With linear response in PBEsol, with spin-orbit coupling, we obtain for AcMg in #221 a λ with SOC of 0.54.
With linear response in PBEsol, with spin-orbit coupling, we obtain for LaRhSn in #189 a λ with SOC of 0.71.